Computed values

Y8Zn2In [C2/m, no. 12] was studied in r2SCAN, where its reflectivity (450 nm) equals 52 %, its reflectivity (550 nm) equals 55 %, its reflectivity (633 nm) equals 56 % and its reflectivity (650 nm) equals 56 %.

Sc4Bi2AsSe [P2/m, no. 10] was studied in r2SCAN, where its reflectivity (450 nm) equals 44 %, its reflectivity (550 nm) equals 42 %, its reflectivity (633 nm) equals 39 % and its reflectivity (650 nm) equals 38 %.

Y2PtAu3 [Pmm2] was studied in r2SCAN, where its reflectivity (450 nm) equals 37 %, its reflectivity (550 nm) equals 40 %, its reflectivity (633 nm) equals 58 % and its reflectivity (650 nm) equals 60 %.

SrCuZn2Ga [Imm2] was studied in r2SCAN, where its reflectivity (450 nm) equals 70 %, its reflectivity (550 nm) equals 77 %, its reflectivity (633 nm) equals 71 % and its reflectivity (650 nm) equals 70 %.